Calculated properties

GaN with an a-Al0.7Ti0.3O1.65 overlayer
functional: r²SCAN
remark: a learned potential made the glass
insulator density: 3.06 g/cm³
insulator's optical permittivity: 3.24

4H-SiC with an a-Y0.9Zr0.1O0.94N0.4 overlayer
functional: r²SCAN
remark: a learned potential made the glass
insulator density: 4.94 g/cm³
insulator's optical permittivity: 4.58

GaN with an a-Si0.8Ti0.2O1.45N0.36 overlayer
functional: r²SCAN
remark: a learned potential made the glass
insulator density: 2.45 g/cm³
insulator's optical permittivity: 2.74

GaN with an a-AlNbO4 overlayer
functional: r²SCAN
remark: a learned potential made the glass
insulator density: 3.38 g/cm³
insulator's optical permittivity: 3.22

amorphous Y1O0.91N0.39 on 4H-SiC
functional: r²SCAN
remark: a learned potential made the glass
insulator density: 4.78 g/cm³
insulator's optical permittivity: 4.55

4H-SiC with an a-La0.6Al0.4O1.09N0.27 overlayer
functional: r²SCAN
remark: a learned potential made the glass
insulator density: 5.12 g/cm³
insulator's optical permittivity: 4.07

amorphous Ba0.7Al0.3O1.15 on 4H-SiC
functional: r²SCAN
remark: a learned potential made the glass
insulator density: 4.71 g/cm³
insulator's optical permittivity: 3.22

4H-SiC with an a-Al0.5Si0.5O1.27N0.32 overlayer
functional: r²SCAN
remark: a learned potential made the glass
insulator density: 2.52 g/cm³
insulator's optical permittivity: 2.60

GaN with an a-GaLaO3 overlayer
functional: r²SCAN
remark: a learned potential made the glass
insulator density: 5.61 g/cm³
insulator's optical permittivity: 3.74

GaN with an a-Al0.7La0.3O0.91N0.39 overlayer
functional: r²SCAN
remark: a learned potential made the glass
insulator density: 4.21 g/cm³
insulator's optical permittivity: 3.75

4H-SiC with an a-PTaO5 overlayer
functional: r²SCAN
remark: a learned potential made the glass
insulator density: 4.31 g/cm³
insulator's optical permittivity: 2.86

4H-SiC with an a-Al0.9Si0.1O0.94N0.4 overlayer
functional: r²SCAN
remark: a learned potential made the glass
insulator density: 2.85 g/cm³
insulator's optical permittivity: 3.05